| formula | symmetry | functional | remark | formation energy [eV atom⁻¹] |
|---|---|---|---|---|
| AgAl<sub>5</sub>Cu<sub>4</sub> | P4/mmm | HSE06 | - | -0.1 |
| CsLiMgS<sub>2</sub> | C2/m | LDA | - | -1.6 |
| Cu<sub>2</sub>O<sub>4</sub>SnZn | C2/m | r2SCAN | - | -1.3 |
| AuIn<sub>2</sub>Ir | Fm-3m | r2SCAN | - | 0.0 |
| Cd4PbS4Se | R3m | WC | - | -0.6 |
| AlCuFe | P4/nmm | SevenNet-0 (machine-learned potential) | - | -0.3 |
| B<sub>2</sub>Ga<sub>3</sub>NP<sub>4</sub> | R3m | HSE06 | - | -0.2 |
| HfTe | I4<sub>1</sub>md | SCAN | - | -0.7 |
| Au<sub>3</sub>Hg<sub>2</sub> | I4/mmm | r2SCAN | - | 0.1 |
| Mg2PH | R-3m | LDA | - | -0.3 |
| α-BaO<sub>8</sub>P<sub>2</sub>Zr | C2/m | rMS-RPBEl | - | -2.8 |
| Al<sub>2</sub>MoRu<sub>3</sub> | Cmmm | LDA | doubtful: it includes the strain energy of another functional's geometry | -0.5 |